Formula & Case & Functional & Remark & Result \\
\hline
substitutional Mg on the Al site with a paired N vacancy at the 180° domain boundary on the (10$\bar{1}$0) plane in wurtzite AlN & zigzag inversion domain boundary (IDB*), charge state q = +2, defect at fractional coordinates (0.333, 0.667, 0) and (0.333, 0.667, -0.5) of the non-polar parent cell, one defect per 93 Å² of wall, planar wall motion & LDA on r2SCAN+rVV10 geometries & not checked against measurements; uncorrected for its images' field, which can attract the wall & barrier to the wall stepping through the defect in the more favorable direction 1.963 eV; activation energy of the single wall step that crosses the defect, taken in the harder direction 3.105 eV; overall energy barrier for the domain wall to pass the defect, easier direction 3.653 eV; overall energy barrier for the domain wall to pass the defect, harder direction 3.691 eV \\
Zr impurity replacing Hf at the 180° DW on (100) in the polar o-phase (Pca2_1) of Hf$_{0.5}$Zr$_{0.5}$O$_2$ & with the tetragonal pattern reversed and the polar layers in register, cations ordered in planes that alternate along c, charge 0, defect at (0, 0, 0) of the non-polar parent's cell, one defect per 51 Å² of wall, wall moving with oxygen crossing the cation plane & r2SCAN on r2SCAN+rVV10 geometries & not checked against measurements & barrier to the wall stepping through the defect in the more favorable direction 0.053 eV; activation energy of the single wall step that crosses the defect, taken in the harder direction 0.075 eV; overall energy barrier for the domain wall to pass the defect, easier direction 0.140 eV; overall energy barrier for the domain wall to pass the defect, harder direction 0.146 eV; activation energy for motion of an equal area of pristine domain wall 0.105 eV \\
Ga_Al substitutional defect at the 180° DW on (10$\bar{1}$0) in wz-AlN & IDB* zigzag wall, q = 0, 185 Å² of wall per defect, wall kept planar as it moves & PBEsol on r2SCAN+rVV10 geometries & not checked against measurements & barrier to the wall stepping through the defect in the more favorable direction 5.626 eV; activation energy of the single wall step that crosses the defect, taken in the harder direction 5.647 eV; overall energy barrier for the domain wall to pass the defect, easier direction 5.687 eV; overall energy barrier for the domain wall to pass the defect, harder direction 5.689 eV; activation energy for motion of an equal area of pristine domain wall 5.594 eV \\
Y in place of Al at the 180° domain wall on (21-30) in wurtzite AlN & an IDB* with a kink every 2½ cells, whose step moves those kinks, at +4% biaxial strain across the polar axis, charge 0, one defect per 83 Å² of wall & HSE06 on r2SCAN+rVV10 geometries & not checked against measurements & barrier to the wall stepping through the defect in the more favorable direction 0.484 eV; activation energy of the single wall step that crosses the defect, taken in the harder direction 0.501 eV; overall energy barrier for the domain wall to pass the defect, easier direction 0.844 eV; overall energy barrier for the domain wall to pass the defect, harder direction 0.886 eV; activation energy for motion of an equal area of pristine domain wall 0.654 eV \\
Hf_Ti at the 180° (100) domain wall in tetragonal BaTiO$_3$ & strained to match SrTiO$_3$ in a and b, defect carrying charge 0 at (0.5, 0.5, 0.5) in units of the non-polar parent's lattice vectors, sheet density of one defect per 65 Å² of wall, wall translated with a flat profile & PBEsol on r2SCAN+rVV10 geometries & not checked against measurements & barrier to the wall stepping through the defect in the more favorable direction 0.176 eV; activation energy of the single wall step that crosses the defect, taken in the harder direction 0.176 eV; overall energy barrier for the domain wall to pass the defect, easier direction 0.333 eV; overall energy barrier for the domain wall to pass the defect, harder direction 0.333 eV; activation energy for motion of an equal area of pristine domain wall 0.307 eV \\
a vacancy of N at the 180° domain wall on (10-10) in wurtzite AlN & the zigzag inversion boundary IDB*, charge +3, one defect per 185 Å² of wall, wall moving held flat & r2SCAN+rVV10 & not checked against measurements; the path didn't fully converge; uncorrected for its images' field, which can attract the wall & barrier to the wall stepping through the defect in the more favorable direction 4.197 eV; activation energy of the single wall step that crosses the defect, taken in the harder direction 5.218 eV; overall energy barrier for the domain wall to pass the defect, easier direction 6.562 eV; overall energy barrier for the domain wall to pass the defect, harder direction 6.565 eV \\
(Mn_Ti–V_O) defect associate at the 180° domain wall lying in the (100) plane of tetragonal PbTiO$_3$ & a and b held at SrTiO$_3$ values, defect charge 0, coordinates (0.5, 0.5, 0.5) and (0.5, 0, 0.5) referred to the paraelectric parent cell, one complex in 65 Å² of wall, propagation under a planar-wall constraint & HSE06 on r2SCAN+rVV10 geometries & not checked against measurements; may not be converged with the cell's length & barrier to the wall stepping through the defect in the more favorable direction 0.156 eV; activation energy of the single wall step that crosses the defect, taken in the harder direction 0.156 eV; overall energy barrier for the domain wall to pass the defect, easier direction 0.931 eV; overall energy barrier for the domain wall to pass the defect, harder direction 0.932 eV; activation energy for motion of an equal area of pristine domain wall 0.402 eV \\
Ta in place of Hf at the 180° domain wall on (100) in polar orthorhombic (Pca21) HfO2 & with the tetragonal pattern kept and the polar layers in register, charge +1, defect at (0, 0, 0) of the non-polar parent's cell, one defect per 51 Å² of wall, wall moving with oxygen staying in its cation tetrahedron & r2SCAN on r2SCAN+rVV10 geometries & not checked against measurements; the fixed cell favours places midway through a step; depends on the cell's width; uncorrected for its images' field, which can attract the wall & barrier to the wall stepping through the defect in the more favorable direction 0.580 eV; activation energy of the single wall step that crosses the defect, taken in the harder direction 0.581 eV; overall energy barrier for the domain wall to pass the defect, easier direction 0.580 eV; overall energy barrier for the domain wall to pass the defect, harder direction 0.581 eV \\